Computed values

| formula | system | functional | remark | result |
|---|---|---|---|---|
| the gas-phase ligand exchange ReF6 + AlCl3 → ReClF5 + AlCl2F | - | ωB97M-V//ωB97X-D3(BJ) | - | Eckart-barrier tunneling enhancement factor at the highest saddle point at 100 °C 1; Eckart-barrier tunneling enhancement factor at the highest saddle point at 200 °C 1; Eckart-barrier tunneling enhancement factor at the highest saddle point at 300 °C 1; Eckart-barrier tunneling enhancement factor at the highest saddle point at 400 °C 1 |
| adsorbate-free Ru(0001) | gain peak (mostly the umbrella of CH3 bonded to C) in the infrared difference spectrum (after less before, reacting groups only, field normal to the surface, 20 cm-1 line width) of the step AlMe2(OiPr) → AlMe(OiPr)* + Me*, 1.0 nm² surface cell | r2SCAN+rVV10 | such values missed their lab check in r2SCAN+rVV10; the product may have lower forms | ν̃_harm 1391 cm⁻¹ |